DFT results

BaTi5GaN2 [P-1] was studied in r²SCAN (remark: the magnetic order is undecided), where its max. atomic moment equals 0.51 μB, its saturation magnetization equals 0.00 T, its absolute spin polarisation at the Fermi level equals 0.00 % and its energy of the lowest non-ferromagnetic order relative to the ferromagnetic state equals -2 meV per magnetic atom. InRuO3 [Cmcm] was studied in r²SCAN, where its max. atomic moment equals 0.60 μB, its saturation magnetization equals 0.00 T and its energy of the lowest non-ferromagnetic order relative to the ferromagnetic state equals -9 meV per magnetic atom. NbW3O8 [Fmmm] was studied in r²SCAN+U (remark: the magnetic order is undecided), where its max. atomic moment equals 1.34 μB, its saturation magnetization equals 0.08 T and its energy of the lowest non-ferromagnetic order relative to the ferromagnetic state equals -1.3 meV per magnetic atom. Within r²SCAN, Sc6Ge [P2_1] (remark: the magnetic order is undecided) is found to have a max. atomic moment of 0.48 μB, a saturation magnetization of 0.17 T, an absolute spin polarisation at the Fermi level of 4 % and an energy of the lowest non-ferromagnetic order relative to the ferromagnetic state of 0.0 meV per magnetic atom. CoSnF4 [C2/c] was studied in r²SCAN+U+rVV10, where its max. atomic moment equals 2.63 μB, its saturation magnetization equals 0.00 T and its energy of the lowest non-ferromagnetic order relative to the ferromagnetic state equals -15 meV per magnetic atom. Co5Ni2In11 [F222] was studied in r²SCAN (remark: the magnetic order is undecided), where its max. atomic moment equals 1.75 μB, its saturation magnetization equals 0.23 T, its absolute spin polarisation at the Fermi level equals 15 % and its energy of the lowest non-ferromagnetic order relative to the ferromagnetic state equals 1 meV per magnetic atom. Within r²SCAN+rVV10, SrCoMoN3 [P2_1/c] is found to have a max. atomic moment of 1.98 μB, a saturation magnetization of 0.00 T and an energy of the lowest non-ferromagnetic order relative to the ferromagnetic state of -164 meV per magnetic atom. FeCoGe2 [P-31m] was studied in r²SCAN (remark: the magnetic order is undecided), where its max. atomic moment equals 2.37 μB, its saturation magnetization equals 0.00 T, its absolute spin polarisation at the Fermi level equals 0.00 % and its energy of the lowest non-ferromagnetic order relative to the ferromagnetic state equals -1 meV per magnetic atom. In experiments on CrF3 (R-3c), the ordered moment is 3 μB (rhombohedral VF3 type, for Cr, neutron diffraction). Within PBE0, chromium(III) fluoride [R-3c] is found to have a max. atomic moment of 2.42 μB, a saturation magnetization of 0.00 T and an energy of the lowest non-ferromagnetic order relative to the ferromagnetic state of -21 meV per magnetic atom. MgPdV2O6 [P-1] was studied in r²SCAN+U, where its max. atomic moment equals 0.71 μB, its saturation magnetization equals 0.00 T and its energy of the lowest non-ferromagnetic order relative to the ferromagnetic state equals -4 meV per magnetic atom. Gd2IrO5 [P2_1] was studied in r²SCAN, where its max. atomic moment equals 6.86 μB, its saturation magnetization equals 0.00 T and its energy of the lowest non-ferromagnetic order relative to the ferromagnetic state equals -9 meV per magnetic atom. AlNb3O6 [R3m] was studied in r²SCAN (remark: the magnetic order is undecided), where its max. atomic moment equals 0.37 μB, its saturation magnetization equals 0.04 T, its absolute spin polarisation at the Fermi level equals 85 % and its energy of the lowest non-ferromagnetic order relative to the ferromagnetic state equals 0.0 meV per magnetic atom. AuGaTiS4 [P6_3mc] was studied in r²SCAN+rVV10 (remark: the magnetic order is undecided), where its max. atomic moment equals 0.26 μB, its saturation magnetization equals 0.00 T, its absolute spin polarisation at the Fermi level equals 0.00 % and its energy of the lowest non-ferromagnetic order relative to the ferromagnetic state equals 0.0 meV per magnetic atom. Ni2MoO6 [P-3] was studied in r²SCAN+U, where its max. atomic moment equals 1.69 μB, its saturation magnetization equals 0.00 T and its energy of the lowest non-ferromagnetic order relative to the ferromagnetic state equals -15 meV per magnetic atom. Within r²SCAN, LuScVFe3 [R3m] is found to have a max. atomic moment of 2.46 μB, a saturation magnetization of 0.33 T and an absolute spin polarisation at the Fermi level of 12 %. Al3CO2 [P3] was studied in r²SCAN+rVV10 (remark: the magnetic order is undecided), where its max. atomic moment equals 0.06 μB, its saturation magnetization equals 0.02 T and its absolute spin polarisation at the Fermi level equals 12 %. Within r²SCAN+rVV10, MoMnSb2 [P3m1] is found to have a max. atomic moment of 3.97 μB and an absolute spin polarisation at the Fermi level of 7 %. Ti2Zn3Si [Fmmm] was studied in r²SCAN (remark: the magnetic order is undecided), where its max. atomic moment equals 0.26 μB, its saturation magnetization equals 0.00 T, its absolute spin polarisation at the Fermi level equals 0.00 % and its energy of the lowest non-ferromagnetic order relative to the ferromagnetic state equals -2 meV per magnetic atom. NiFe2SiO6 [P-1] was studied in r²SCAN+U, where its max. atomic moment equals 3.88 μB, its saturation magnetization equals 0.22 T and its energy of the lowest non-ferromagnetic order relative to the ferromagnetic state equals -149 meV per magnetic atom. Within r²SCAN, Cu2Au4O3 [Amm2] (remark: the magnetic order is undecided) is found to have a max. atomic moment of 0.89 μB, a saturation magnetization of 0.05 T and an absolute spin polarisation at the Fermi level of 10 %. Mo2CoNi3Si3 [Pnma] was studied in r²SCAN (remark: the magnetic order is undecided), where its max. atomic moment equals 1.63 μB, its saturation magnetization equals 0.19 T, its absolute spin polarisation at the Fermi level equals 22 % and its energy of the lowest non-ferromagnetic order relative to the ferromagnetic state equals 3.4 meV per magnetic atom. Ga2RuO6 [Pna2_1] was studied in HSE, where its max. atomic moment equals 0.81 μB, its saturation magnetization equals 0.00 T and its energy of the lowest non-ferromagnetic order relative to the ferromagnetic state equals -4 meV per magnetic atom. Within r²SCAN, V9In2Bi [P-3c1] is found to have a max. atomic moment of 1.69 μB, a saturation magnetization of 0.00 T, an absolute spin polarisation at the Fermi level of 0.00 % and an energy of the lowest non-ferromagnetic order relative to the ferromagnetic state of -103 meV per magnetic atom. Within r²SCAN, K2CoO3 [Cmcm] is found to have a max. atomic moment of 2.75 μB, a saturation magnetization of 0.00 T and an energy of the lowest non-ferromagnetic order relative to the ferromagnetic state of -390 meV per magnetic atom.